First-principles data

[r2SCAN+rVV10] α-cristobalite SiO2(101) with 4.9 single silanols per nm², reaction O-Y(C5H5)2* + O3 → O-Y(C5H5)(C5H5O3)* (oxidant's insertion; following O-H* + YCp3 → O-Y(C5H5)2* + CpH; the grafted Y is bonded to one O and one OH of the surface), 1.63 nm² cell: length of the shorter of the two newly formed C–O bonds in the product = 1.45 Å, d(C–O) in the product (longer of the two new bonds) = 1.46 Å